cubic MoMnIrSi(110) surface (space group F-43m), 6.3-Å-thick slab
functional: DFT-r2SCAN
remark: doubtful
work function: 4.6 eV

cubic MnCo2Ge (space group Fm-3m), Sb_Mn center, 1/8 substitution
functional: optB86b-vdW
remark: doubtful: the smearing may have much effect on the result
net spin moment of the cell: 38.12 μB

tetragonal YFe4Sn6(001) surface (space group I-42m), 14.1-Å-thick slab
functional: DFT-HSE06
calculated band gap: 0.0 eV

SrSb2O6 (space group C2/m)
functional: AK13
mean electron mass: 0.64 electron masses